{"compound": "CrB-type CaSi", "space_group": "Cmcm", "system": "(001) surface, 5.8 Å film", "method": "DFT-PBEsol", "mean distance to the nearest neighbour [Å]": 2.720, "distance between the film's outermost nuclei [Å]": 4.123, "shortest distance between two atoms [Å]": 2.362}
{"compound": "RuMoN₂", "space_group": "P6₃/mmc, #194", "system": "(11-20) surface, thickness t = 7.2 Å", "method": "DFT-PBE", "mean distance to the nearest neighbour [Å]": 2.045, "distance between the film's outermost nuclei [Å]": 5.872, "shortest distance between two atoms [Å]": 1.989}
{"compound": "Mo₃W₂Nb", "space_group": "C2/m, #12", "system": "(100) surface, thickness t = 14.2 Å", "method": "DFT-r2SCAN", "mean distance to the nearest neighbour [Å]": 2.679, "distance between the film's outermost nuclei [Å]": 12.55, "shortest distance between two atoms [Å]": 2.558}
{"compound": "TiSiN₂O", "space_group": "Cc, #9", "system": "(010) surface, thickness t = 8.7 Å", "method": "DFT-PBEsol", "mean distance to the nearest neighbour [Å]": 1.693, "distance between the film's outermost nuclei [Å]": 8.335, "shortest distance between two atoms [Å]": 1.613}
{"compound": "ReSTe", "space_group": "F-43m", "system": "(001) surface, 15.3 Å film", "method": "DFT-PBE", "mean distance to the nearest neighbour [Å]": 2.484, "distance between the film's outermost nuclei [Å]": 13.41, "shortest distance between two atoms [Å]": 2.284}
{"compound": "MoTaSe₄", "space_group": "Cm, #8", "system": "2D slab, 3-layer", "method": "r2SCAN+rVV10", "mean distance to the nearest neighbour [Å]": 2.551, "height between the outermost atoms [Å]": 16.17, "mean spacing of the layers [Å]": 6.412}
{"compound": "Ta₂PdTeS₂Se₃", "system": "2D slab", "method": "DFT-PBE", "mean distance to the nearest neighbour [Å]": 2.513, "height between the outermost atoms [Å]": 3.716, "lattice constant a [Å]": 3.383, "lattice constant b [Å]": 19.14, "mean distance from S to its 3 nearest neighbours [Å]": 2.458, "mean distance from Te to its 3 nearest neighbours [Å]": 2.772}
{"compound": "B1 PbTe", "system": "(110) surface, thickness t = 11.4 Å", "method": "DFT-PBEsol", "mean distance to the nearest neighbour [Å]": 3.118, "distance between the film's outermost nuclei [Å]": 9.076, "shortest distance between two atoms [Å]": 3.064}
{"compound": "K2PtSi2", "space_group": "P-3m1", "system": "(11-20) surface, 8.6 Å film", "method": "DFT-r2SCAN", "mean distance to the nearest neighbour [Å]": 2.639, "distance between the film's outermost nuclei [Å]": 5.963, "shortest distance between two atoms [Å]": 2.127}
{"compound": "T′-CuLa₂O₄", "space_group": "I4/mmm, #139", "system": "(100) surface, thickness t = 5.9 Å", "method": "DFT-PBEsol", "mean distance to the nearest neighbour [Å]": 2.130, "distance between the film's outermost nuclei [Å]": 4.033, "shortest distance between two atoms [Å]": 1.874}
{"compound": "HfZrO4", "space_group": "P21/c", "system": "(001) surface, 10.7 Å film", "method": "DFT-PBEsol", "mean distance to the nearest neighbour [Å]": 2.010, "distance between the film's outermost nuclei [Å]": 9.572, "shortest distance between two atoms [Å]": 1.952}
{"compound": "perovskite SnCaO₃", "system": "(001) surface, thickness t = 11.2 Å", "method": "DFT-PBE", "mean distance to the nearest neighbour [Å]": 2.123, "distance between the film's outermost nuclei [Å]": 10.15, "shortest distance between two atoms [Å]": 1.980}
{"compound": "ordered PbS₀.₅Se₀.₅", "space_group": "P4/mmm, #123", "system": "(110) surface, thickness t = 12.0 Å", "method": "DFT-PBEsol", "mean distance to the nearest neighbour [Å]": 2.782, "distance between the film's outermost nuclei [Å]": 8.962, "shortest distance between two atoms [Å]": 2.705}
{"compound": "3R-MoS₂", "space_group": "R3m, #160", "system": "2D slab, 4-layer", "method": "r2SCAN+D3(BJ)", "mean distance to the nearest neighbour [Å]": 2.401, "height between the outermost atoms [Å]": 21.61, "mean spacing of the layers [Å]": 6.168}
{"compound": "Au2AgSn", "space_group": "Cmcm", "system": "(001) surface, 7.4 Å film", "method": "DFT-PBEsol", "mean distance to the nearest neighbour [Å]": 2.867, "distance between the film's outermost nuclei [Å]": 5.148, "shortest distance between two atoms [Å]": 2.810}
{"compound": "LiAg2Cd", "space_group": "Fm-3m", "system": "(110) surface, 9.1 Å film", "method": "DFT-PBEsol", "mean distance to the nearest neighbour [Å]": 2.767, "distance between the film's outermost nuclei [Å]": 7.547, "shortest distance between two atoms [Å]": 2.756}
{"compound": "Si3N4", "system": "(0001) film, about 7 Å thick, with P for the outermost N", "method": "DFT-PBEsol", "mean distance to the nearest neighbour [Å]": 1.713, "height between the outermost atoms [Å]": 8.106, "distance from a replaced site to the nearest atom of the rest of the film [Å]": 2.255}
{"compound": "CdZn2O3", "space_group": "Imm2", "system": "(010) surface, 5.0 Å film", "method": "DFT-PBEsol", "mean distance to the nearest neighbour [Å]": 1.924, "distance between the film's outermost nuclei [Å]": 3.609, "shortest distance between two atoms [Å]": 1.855}
{"compound": "IrAl", "system": "(110) film, about 11 Å thick, with Zr for the outermost Al", "method": "DFT-PBEsol", "mean distance to the nearest neighbour [Å]": 2.576, "height between the outermost atoms [Å]": 9.277, "distance from a replaced site to the nearest atom of the rest of the film [Å]": 2.631}
{"compound": "InGaSSe", "space_group": "R3m", "system": "sheet, 1 layer", "method": "PBE+D3(BJ)", "mean distance to the nearest neighbour [Å]": 2.514, "height between the outermost atoms [Å]": 5.052, "lattice constant a [Å]": 3.798}
{"compound": "NiFeB", "space_group": "Ima2, #46", "system": "(010) surface, thickness t = 10.0 Å", "method": "DFT-PBEsol", "mean distance to the nearest neighbour [Å]": 2.040, "distance between the film's outermost nuclei [Å]": 9.037, "shortest distance between two atoms [Å]": 1.898}
{"compound": "ordered Ta₀.₅Nb₀.₅C", "space_group": "P-6m2, #187", "system": "(11-20) surface, thickness t = 7.3 Å", "method": "DFT (LDA)", "mean distance to the nearest neighbour [Å]": 2.059, "distance between the film's outermost nuclei [Å]": 5.931, "shortest distance between two atoms [Å]": 1.999}
{"compound": "Zn₄CdSSe₄", "space_group": "Imm2, #44", "system": "(100) surface, thickness t = 6.0 Å", "method": "DFT-PBEsol", "mean distance to the nearest neighbour [Å]": 2.373, "distance between the film's outermost nuclei [Å]": 4.349, "shortest distance between two atoms [Å]": 2.249}
{"compound": "NiAg2Cu2Al5", "space_group": "Cm", "system": "(010) surface, 4.1 Å film", "method": "DFT-PBEsol", "mean distance to the nearest neighbour [Å]": 2.479, "distance between the film's outermost nuclei [Å]": 2.811, "shortest distance between two atoms [Å]": 2.364}
{"compound": "SnGaTe₂", "space_group": "P4/mmm, #123", "system": "(110) surface, thickness t = 6.1 Å", "method": "DFT-r2SCAN", "mean distance to the nearest neighbour [Å]": 2.883, "distance between the film's outermost nuclei [Å]": 3.381, "shortest distance between two atoms [Å]": 2.808}
{"compound": "ordered Ta₀.₅Nb₀.₅N", "space_group": "Amm2, #38", "system": "(100) surface, thickness t = 4.4 Å", "method": "DFT-PBE", "mean distance to the nearest neighbour [Å]": 2.107, "distance between the film's outermost nuclei [Å]": 2.816, "shortest distance between two atoms [Å]": 2.046}
{"compound": "ZnAsS", "space_group": "Pnma, #62", "system": "(010) surface, thickness t = 7.4 Å", "method": "DFT-r2SCAN", "mean distance to the nearest neighbour [Å]": 2.313, "distance between the film's outermost nuclei [Å]": 5.768, "shortest distance between two atoms [Å]": 2.275}
{"compound": "Ga5As3Sb2", "space_group": "C2", "system": "(100) surface, 9.4 Å film", "method": "DFT-PBE", "mean distance to the nearest neighbour [Å]": 2.559, "shortest distance between two atoms [Å]": 2.478}
{"compound": "lautite (CuAsS)", "system": "(010) surface, thickness t = 7.7 Å", "method": "DFT-PBE", "mean distance to the nearest neighbour [Å]": 2.256, "distance between the film's outermost nuclei [Å]": 6.016, "shortest distance between two atoms [Å]": 2.225}
{"compound": "ordered Sn₂.₅Ge₀.₅C₂", "space_group": "R3m, #160", "system": "(11-20) surface, thickness t = 7.5 Å", "method": "DFT-r2SCAN", "mean distance to the nearest neighbour [Å]": 2.186, "distance between the film's outermost nuclei [Å]": 7.335, "shortest distance between two atoms [Å]": 2.072}
{"compound": "ordered W₀.₅Mo₀.₅Si₂", "space_group": "P2₁/m, #11", "system": "(010) surface, thickness t = 4.6 Å", "method": "DFT-PBE", "mean distance to the nearest neighbour [Å]": 2.540, "distance between the film's outermost nuclei [Å]": 2.681, "shortest distance between two atoms [Å]": 2.509}
{"compound": "hexagonal Li3P", "space_group": "P63/mmc", "system": "(11-20) surface, 8.5 Å film", "method": "DFT-PBE", "mean distance to the nearest neighbour [Å]": 2.443, "distance between the film's outermost nuclei [Å]": 6.586, "shortest distance between two atoms [Å]": 2.340}